Formula & Symmetry & Case & Method & Remark & Result \\
\hline
amorphous SiO2 with 4.1 Si-CH3 per nm² & - & O atom (in CO2; bonded to C, and to Si of the surface) of reacted CO2 (turned into C2H3O2 (with CH3 from the slab, on Si)), coverage 0.69 per nm² & PBEsol ΔSCF on r2SCAN+rVV10 geometries & its lab check passed, but had no case like this; one small patch, and a learned potential made the glass; other products may be lower & core-level O 1s binding energy (from the vacuum level of the adsorbate-free surface, calibrated to one measured line) 537.89 eV; core-level O 1s binding-energy shift (relative to the substrate's own line) 0.59 eV \\
solid Rh2(C5HF6N2)4(MeCN)2 (C5HF6N2 has SMILES FC(F)(F)c1cc(C(F)(F)F)[n-]n1) & - & molecular crystal, space group P-1, 1 formula unit per primitive cell & rev-vdW-DF2 & - & mean Rh-N bond length 2.066 Å; mean bridged Rh-Rh distance 2.366 Å; shortest intermolecular F-H contact 2.29 Å; shortest intermolecular F-C contact 3.05 Å; shortest intermolecular F-F contact 2.85 Å \\
*Al(CH3)ClF → *Al(CH3)F + *Cl on Al3Ta(110) (Al-terminated) & - & - & r2SCAN+rVV10//rev-vdW-DF2 & the same calculation in rev-vdW-DF2 missed its lab check & activation barrier from the adsorbed reactant 0.60 eV; energy of the transition state relative to the gas-phase reactant -1.66 eV \\
transfer of an acetylacetonate ligand from Ru(acac)(CO)* to the Ru(10-15) surface, leaving Ru(CO)* & - & acac: acetylacetonate & RPBE//rev-vdW-DF2 & the barrier may be too low, as DFT didn't follow the whole path & activation barrier from the adsorbed reactant 0.42 eV \\
bare C54-TiSi2(001) & - & N atom (bonded to 2 C and Hf) of intact adsorbed HfCp(NMe2)3, coverage 0.64 per nm² & RPBE ΔSCF on r2SCAN+rVV10 geometries & its lab check passed, but had no case like this; the thin slab distorts; the surface is metastable, as it has a lower form; partly dissociated, with a bond stretched by over 18%; the hole is probably overscreened in this small cell; a charge-transfer final state, so the main line may lie higher & core-level N 1s binding energy (from the Fermi level, calibrated to one measured line) 398.07 eV \\
bixbyite In2O3 & Ia-3 & Na-for-In substitution (NaIn), charge -1, spin 1/2, on the In site with 6 O at a mean 2.18 Å, about C1 symmetry, nucleus: In with 6 O at 2.15 to 2.22 Å, 4.54 Å from the atom with the most spin & PBEsol on HSE06 geometries & this charge is never the stable one; the isotropic part lacks core polarization & isotropic ¹¹⁵In hyperfine coupling a -39.3 MHz; axial ¹¹⁵In hyperfine coupling b (A∥ = a + 2b) 1.78 MHz \\
a-In–Ga–Zn–O with cation ratio In:Ga:Zn = 1:3:2 & - & Ga atom (bonded to 5 O; 3.70 Å from the defect) at an O vacancy holding two H (charge 0; as two H on metals; the missing O was bonded to 1 Ga and 3 Zn; nearest metals Ga at 1.8 Å, Zn at 2.0 Å, Zn at 2.2 Å, Zn at 2.2 Å and Ga at 3.0 Å) & r2SCAN & such values missed their lab check; a learned potential made the glass & quadrupole coupling C_Q of ⁷¹Ga 30.9 MHz; field-gradient asymmetry η 0.15 \\
gas-phase dissociative electron attachment e⁻ + SnMeI → SnI⁻ + CH3 & - & - & CCSD(T)//ωB97X-D3(BJ) & not checked against measurements & thermochemical threshold energy at 0 K 0.77 eV \\